{"compound": "gas-phase oxidative addition Cu(hfac) + SiH2Cl2 → CuH(SiHCl2)(hfac)", "system": "hfac: hexafluoroacetylacetonate", "method": "ωB97M-V//ωB97X-D3(BJ)", "remark": "this method missed its lab check on transition metals' reaction enthalpies; a species has a lower, rearranged form; a species is a high-lying triplet, not what would really form", "ΔH of reaction at 298 K [kJ/mol]": 202.0, "ΔG_rxn (100 °C, 1 bar) [kJ/mol]": 257.5, "ΔG_rxn (200 °C, 1 bar) [kJ/mol]": 273.7, "ΔG_rxn (300 °C, 1 bar) [kJ/mol]": 289.8, "ΔG_rxn (400 °C, 1 bar) [kJ/mol]": 305.8}
{"compound": "gas-phase ligand exchange between MoH₂Cl₃ and BH₃ to form MoH₃Cl₂ and BH₂Cl", "method": "ωB97M-V//ωB97X-D3(BJ)", "remark": "not checked against measurements", "ΔH of reaction at 298 K [kJ/mol]": -1.8, "ΔG_rxn (100 °C, 1 bar) [kJ/mol]": -3.1, "ΔG_rxn (200 °C, 1 bar) [kJ/mol]": -3.8, "ΔG_rxn (300 °C, 1 bar) [kJ/mol]": -4.4, "ΔG_rxn (400 °C, 1 bar) [kJ/mol]": -5.1}
{"compound": "gas-phase reaction Ru(CH2CHCHCH2)(C6H5C2H5) + NH₂ ⟶ Ru(cyclo[C(CH₂CH₂)CHCHCHCHCH])(CH₂CHCHCH₂) + NH₃, an abstraction", "system": "PhEt: ethylbenzene", "method": "PBE0-D3(BJ)//ωB97X-D3(BJ)", "remark": "the same calculation in ωB97M-V missed its lab check on transition metals' reaction enthalpies", "ΔH of reaction at 298 K [kJ/mol]": -26.8}
{"compound": "gas-phase ligand exchange between SiH(OCH₃)₃ and AlH₃ to form SiH₂(OCH₃)₂ and AlH₂(CH₃O)", "method": "PBE0-D3(BJ)//ωB97X-D3(BJ)", "remark": "not checked against measurements", "ΔH of reaction at 298 K [kJ/mol]": -19.2}